Computed values

Q: What does DFT (r2SCAN) give for Co$_2$PdAuGe$_2$ (Amm2)?
A: The G is 40 GPa and the E is 111 GPa.

Task: estimate the DFT (r2SCAN) result for ScVSi4 (Amm2).
Answer: G 91 GPa and E 217 GPa

Q: What does DFT (r2SCAN) give for moganite-type aluminium orthophosphate?
A: The G is 24 GPa and the E is 53 GPa.
In experiments on AlPO4 (berlinite, P3121), the shear modulus is 33 GPa (single crystal, 298 K, isotropic average).

Task: estimate the r2SCAN+U result for NaMg$_2$Cr$_2$F$_{14}$ (C2/m).
Answer: G 20 GPa and E 50 GPa

Task: estimate the r2SCAN+rVV10 result for SiO$_2$ (silicon(IV) oxide) (I$\bar{4}$3m).
Answer: G 25 GPa and E 52 GPa
When SiO2 (amorphous, glass) is measured, the shear modulus is 31 GPa. When SiO2 (amorphous, vitreous) is measured, the Young's modulus is 73 GPa (298 K).

Q: What does DFT (r2SCAN) give for VO (vanadium(II) oxide) (Pmmn)?
A: The G is 99 GPa and the E is 252 GPa.

Task: estimate the DFT (r2SCAN) result for Ta6NbBi (Pmm2).
Answer: G 94 GPa and E 241 GPa

Q: What does r2SCAN+rVV10 give for In$_5$BiSb$_3$As (R3m)?
A: The G is 21 GPa and the E is 54 GPa.

Q: What does DFT (r2SCAN) give for V$_2$(CN$_2$)N$_2$ (Cmc2$_1$)?
A: The G is 12 GPa and the E is 34 GPa.

Q: What does DFT (r2SCAN) give for LiTaO$_3$ (lithium metatantalate) (Pnma)?
A: The G is 77 GPa and the E is 179 GPa.
In the lab, LiTaO3 (R3c) shows a Young's modulus of 200 GPa (approximate value). In the lab, LiTaO3 (trigonal, R3c) shows a shear modulus of 92.02 GPa (298 K, Hill average of measured adiabatic single-crystal elastic constants).

Task: estimate the DFT (r2SCAN) result for V$_5$B$_2$As (I4/mcm).
Answer: G 181.5 GPa and E 434 GPa

Task: estimate the r2SCAN+D4 result for As$_2$Te$_3$ (diarsenic tritelluride) (Ia$\bar{3}$).
Answer: G 15 GPa and E 36 GPa

Task: estimate the DFT (r2SCAN) result for NaAl(CO3)(OH)2 (Imma).
Answer: G 24 GPa and E 65 GPa

Q: What does r2SCAN+U give for MnFe$_2$O$_4$ (manganous ferrite) (Pm)?
A: The G is 66 GPa and the E is 175 GPa.

Q: What does r2SCAN+U give for Mn$_2$F$_5$ (Cmcm)?
A: The G is 24 GPa and the E is 65 GPa.

Q: What does r2SCAN+D4 give for BiGaSe$_2$ (R$\bar{3}$m)?
A: The G is 31 GPa and the E is 74 GPa.